Computed values

otherwise Cl-covered Si(001)-2×1, reaction SiH2Br2(g) → SiH2Br* + Br* (dissociative adsorption) at the two atoms of one dimer (bare Si and bare Si), 2.36 nm² cell by transition-state theory on rev-vdW-DF2//r²SCAN+rVV10 (remark: r2SCAN+rVV10 missed its lab check on barriers) => base-10 logarithm of the forward reaction rate (s⁻¹ per vacant site) for the gaseous reactant at 1 Torr and 600 °C 4.3, base-10 logarithm of the forward reaction rate (s⁻¹ per vacant site) for the gaseous reactant at 1 Torr and 800 °C 3.7, base-10 logarithm of the forward reaction rate (s⁻¹ per vacant site) for the gaseous reactant at 1 Torr and 1000 °C 3.3, common logarithm of the rate coefficient in s⁻¹ for reaction from the adsorbed state at T = 400 °C 11.3, common logarithm of the rate coefficient in s⁻¹ for reaction from the adsorbed state at T = 600 °C 11.4, common logarithm of the rate coefficient in s⁻¹ for reaction from the adsorbed state at T = 800 °C 11.6